crystal, case, method, remark, result
amorphous SiO2 with one OH group to six Si (modelled as Si36O75H6), one CO molecule, rev-vdW-DF2 on r2SCAN+rVV10 geometries, not checked against measurements; the glass is a bond-switching model, "binding energy at the deepest site in the host (free gas as zero, negative if bound, median across 5 cells) -0.26 eV"
Ta3N5 with an amorphous structure, one H2O molecule, r2SCAN on r2SCAN+rVV10 geometries, "not checked against measurements; a learned potential made the glass; for the intact gas, which may also react with the glass", "binding energy at the deepest site in the host (free gas as zero, negative if bound, median across 5 cells) -0.31 eV"
porous organosilicate glass (SiCOH) with two methyl groups to three Si (modelled as Si27C18O45H54), one Ar atom, r2SCAN on r2SCAN+rVV10 geometries, not checked against measurements; the glass is a bond-switching model, "binding energy at the deepest site in the host (free gas as zero, negative if bound, median across 5 cells) -0.06 eV"
amorphous Nb2O5, one Ar atom, rev-vdW-DF2 on r2SCAN+rVV10 geometries, not checked against measurements; a learned potential made the glass, "binding energy at the deepest site in the host (free gas as zero, negative if bound, median across 5 cells) 0.18 eV"
Al2SiO5 with an amorphous structure, one H2 molecule, PBE0-D3(BJ) on r2SCAN+rVV10 geometries, not checked against measurements; a learned potential made the glass; in some cells counted from a lower form of the glass, "binding energy at the deepest site in the host (free gas as zero, negative if bound, median across 5 cells) -0.09 eV"
sp²-bonded amorphous phase of BN, one HF molecule, r2SCAN+rVV10, "not checked against measurements; the glass is a bond-switching model; for the intact gas, which may also react with the glass", "binding energy at the deepest site in the host (free gas as zero, negative if bound, median across 5 cells) -0.66 eV; median solution energy over 5 cells with zero-point correction (most favourable site in each, relative to the free gas, negative if bound) -0.60 eV"
phosphosilicate glass (PSG) with P:Si = 1:8 (Si32P4O74 model), one Ne atom, rev-vdW-DF2 on r2SCAN+rVV10 geometries, not checked against measurements; the glass is a bond-switching model, "binding energy at the deepest site in the host (free gas as zero, negative if bound, median across 5 cells) -0.10 eV"
OSG network (SiCOH) of composition Si22C22O33H66 with as many CH3 groups as silicon atoms, one H2O molecule, r2SCAN on r2SCAN+rVV10 geometries, not checked against measurements; the glass is a bond-switching model, "binding energy at the deepest site in the host (free gas as zero, negative if bound, median across 5 cells) -0.41 eV"
"amorphous SiO2 of ordinary density, built by bond switching", one H2O molecule, r2SCAN on r2SCAN+rVV10 geometries, not checked against measurements; the glass is a bond-switching model, "binding energy at the deepest site in the host (free gas as zero, negative if bound, median across 5 cells) -0.41 eV"
Si30C10O55H30 supercell representing OSG (SiCOH) with 1 terminal methyl per 3 Si, one Cl2 molecule, r2SCAN+rVV10, not checked against measurements; the glass is a bond-switching model, "binding energy at the deepest site in the host (free gas as zero, negative if bound, median across 5 cells) -0.51 eV; median solution energy over 5 cells with zero-point correction (most favourable site in each, relative to the free gas, negative if bound) -0.49 eV"
amorphous MgSiO3, one H2 molecule, rev-vdW-DF2 on r2SCAN+rVV10 geometries, not checked against measurements; a learned potential made the glass, "binding energy at the deepest site in the host (free gas as zero, negative if bound, median across 5 cells) -0.08 eV"
Si40C44H60 model of a-SiC:H at 42 at% H, one triplet O2 molecule, r2SCAN+rVV10, not checked against measurements; the glass is a bond-switching model; the search can miss sites where the gas takes an electron or reacts, "binding energy at the deepest site in the host (free gas as zero, negative if bound, median across 5 cells) -0.17 eV; median solution energy over 5 cells with zero-point correction (most favourable site in each, relative to the free gas, negative if bound) -0.14 eV"